Formula; System; Functional; Remark; Migration barrier of the Nb interstitial or interstitialcy (along [-101]) [eV]; Migration barrier of the Nb interstitial or interstitialcy (along [1-21]) [eV]
Nb diffusion along the coincidence interface of Cu(111) with β-Si3N4(0001); matched at 9:1 surface cells, rotated by 0°, Si3N4 strained by -0.3% and -0.3%; RPBE; "the same calculation in r2SCAN missed its lab check; an idealized interface; may depend on the cell's width"; 0.65; 0.65